Simulation summary

We ran LAK on a neutral titanium antisite on the bismuth site in Ti4BiN2S (P-6m2) (32 atoms/cell) and found that its electronic density of states near the Fermi level (within about 0.4 eV) is 0.520 states/eV per atom. We ran PBEsol on V4Ru4Ni5 (I4/m) and found that its elastic stiffness c33 is 326.0 GPa, its elastic stiffness c44 is 131.2 GPa, its Poisson's ratio (Hill) is 0.326, its polycrystalline P-wave velocity is 6.332 km s⁻¹, its transverse sound velocity v_t of the polycrystalline aggregate is 3.214 km s⁻¹ and its Θ_D (elastic) is 467.4 K.